First-principles data

Within r2SCAN+rVV10, C12H10Br4Hg2N4 (P-1, triclinic) is found to have an energy above the hull (EAH) of 279 meV/atom, a cohesive energy per atom of 4.50 eV/atom, a crystallographic density Dx of 3.56 g/cm3 and a formation energy per atom including spin-orbit coupling of -0.050 eV/atom.

Ca2Pd3PtGa4 (P-4m2, tetragonal) was studied in r2SCAN, where its first-neighbor distance r(Pd–Ga) equals 2.50 Å, its first-neighbor distance r(Pt–Ga) equals 2.52 Å and its first-neighbor distance r(Ca–Pd) equals 3.18 Å.